{"formula": "Bi2In2CoAg", "sg": "F222", "xc": "PBEsol", "isotropic aggregate VP [km/s]": 3.218, "shear sound speed (polycrystalline) [km/s]": 1.534, "θD from the mean sound velocity [K]": 184.3}
{"formula": "Y3MgC", "sg": "Pm-3m", "xc": "PET-OMAD-S (machine-learned potential)", "isotropic aggregate VP [km/s]": 5.493, "shear sound speed (polycrystalline) [km/s]": 3.283, "θD from the mean sound velocity [K]": 376.2}
{"formula": "Y3SiC", "sg": "Pm-3m", "xc": "SevenNet-l3i5 (machine-learned potential)", "isotropic aggregate VP [km/s]": 5.784, "shear sound speed (polycrystalline) [km/s]": 3.334, "θD from the mean sound velocity [K]": 388.5}
{"formula": "Nb2CrCu", "sg": "Fm-3m", "xc": "PET-OMAD-S (machine-learned potential)", "isotropic aggregate VP [km/s]": 4.958, "shear sound speed (polycrystalline) [km/s]": 1.671, "θD from the mean sound velocity [K]": 231.3}
{"formula": "Sn5GeSi3C", "sg": "Cm", "xc": "PET-MAD-S 1.6 (machine-learned potential)", "isotropic aggregate VP [km/s]": 4.696, "shear sound speed (polycrystalline) [km/s]": 2.641, "θD from the mean sound velocity [K]": 299.8}
{"formula": "NiCuIn", "sg": "Imma", "xc": "PBEsol", "isotropic aggregate VP [km/s]": 4.711, "shear sound speed (polycrystalline) [km/s]": 2.492, "θD from the mean sound velocity [K]": 327.9}
{"formula": "NbZrB4", "sg": "Immm", "xc": "PBEsol", "isotropic aggregate VP [km/s]": 9.430, "shear sound speed (polycrystalline) [km/s]": 5.948, "θD from the mean sound velocity [K]": 918.5}
{"formula": "HfCa6Se5S3", "sg": "Fmm2", "xc": "PBEsol", "isotropic aggregate VP [km/s]": 4.788, "shear sound speed (polycrystalline) [km/s]": 2.841, "θD from the mean sound velocity [K]": 319.4}
{"formula": "YGdO2F2", "sg": "C2/m", "xc": "r²SCAN", "isotropic aggregate VP [km/s]": 5.984, "shear sound speed (polycrystalline) [km/s]": 3.209, "θD from the mean sound velocity [K]": 448.4}
{"formula": "RhYTe", "sg": "F-43m", "xc": "PET-OMAD-S (machine-learned potential)", "isotropic aggregate VP [km/s]": 4.624, "shear sound speed (polycrystalline) [km/s]": 2.417, "θD from the mean sound velocity [K]": 285.9}
{"formula": "HfZr2As4", "sg": "I-42d", "xc": "PBEsol", "isotropic aggregate VP [km/s]": 5.144, "shear sound speed (polycrystalline) [km/s]": 2.901, "θD from the mean sound velocity [K]": 362.1}
{"formula": "Ir3RuNi2Sc6", "sg": "C2/m", "xc": "PBEsol", "remark": "doubtful: it relaxed to a cell whose proportions differ from the given one's by over 8%", "isotropic aggregate VP [km/s]": 5.107, "shear sound speed (polycrystalline) [km/s]": 2.617, "θD from the mean sound velocity [K]": 347.2}
{"formula": "ZnNaK2F6", "sg": "Fm-3m", "xc": "PBEsol", "isotropic aggregate VP [km/s]": 4.658, "shear sound speed (polycrystalline) [km/s]": 2.450, "θD from the mean sound velocity [K]": 336.4}
{"formula": "ZnWNbTa", "sg": "I4/mmm", "xc": "HSE06", "isotropic aggregate VP [km/s]": 4.965, "shear sound speed (polycrystalline) [km/s]": 2.706, "θD from the mean sound velocity [K]": 353.2}
{"formula": "MnPtCu2", "sg": "I4/mmm", "xc": "PBEsol", "isotropic aggregate VP [km/s]": 4.732, "shear sound speed (polycrystalline) [km/s]": 2.372, "θD from the mean sound velocity [K]": 338.6}
{"formula": "InZrLiCa", "sg": "F-43m", "xc": "SevenNet-l3i5 (machine-learned potential)", "isotropic aggregate VP [km/s]": 4.027, "shear sound speed (polycrystalline) [km/s]": 2.054, "θD from the mean sound velocity [K]": 236.7}
{"formula": "BaSrIn", "sg": "F-43m", "xc": "PET-MAD-S 1.6 (machine-learned potential)", "isotropic aggregate VP [km/s]": 2.750, "shear sound speed (polycrystalline) [km/s]": 1.616, "θD from the mean sound velocity [K]": 145.8}
{"formula": "CuAuTiMg", "sg": "F-43m", "xc": "EAM (force field)", "isotropic aggregate VP [km/s]": 4.344, "shear sound speed (polycrystalline) [km/s]": 1.673, "θD from the mean sound velocity [K]": 218.5}
{"formula": "Ti2MoRu", "sg": "Fm-3m", "xc": "PET-OMAD-S (machine-learned potential)", "isotropic aggregate VP [km/s]": 5.593, "shear sound speed (polycrystalline) [km/s]": 2.572, "θD from the mean sound velocity [K]": 352.8}
{"formula": "Cr4Ti4CN3", "sg": "I4mm", "xc": "PBEsol", "isotropic aggregate VP [km/s]": 8.957, "shear sound speed (polycrystalline) [km/s]": 5.196, "θD from the mean sound velocity [K]": 790.4}
{"formula": "ordered YSe0.75S0.25", "sg": "Pm-3m", "xc": "PET-OMAD-S (machine-learned potential)", "isotropic aggregate VP [km/s]": 4.611, "shear sound speed (polycrystalline) [km/s]": 2.277, "θD from the mean sound velocity [K]": 270.5}
{"formula": "Ba2Ge", "sg": "Fm-3m", "xc": "PBEsol", "isotropic aggregate VP [km/s]": 2.761, "shear sound speed (polycrystalline) [km/s]": 1.466, "θD from the mean sound velocity [K]": 142.1}
{"formula": "Cd2MgBeTeSe3", "sg": "Cm", "xc": "PBEsol", "isotropic aggregate VP [km/s]": 3.953, "shear sound speed (polycrystalline) [km/s]": 1.969, "θD from the mean sound velocity [K]": 222.5}
{"formula": "SnSi5", "sg": "C2/m", "xc": "HSE06", "isotropic aggregate VP [km/s]": 7.095, "shear sound speed (polycrystalline) [km/s]": 4.231, "θD from the mean sound velocity [K]": 495.9}